DFT results

α-In2Se3-type monolayer of Al2S2Se (S-Al-S-Al-Se from the bottom), relaxed from a polar start, tetrahedral metal below and octahedral metal above
functional: r2SCAN+rVV10
remark: not checked against measurements
distance between the top and bottom atomic planes: 5.89 angstrom
height of the middle anion above the metals' mean: 0.336 angstrom
out-of-plane 2D polarisation (positive upwards): -19.27 pC/m
step in the planar-averaged electrostatic potential, upper vacuum minus lower: -2.176 V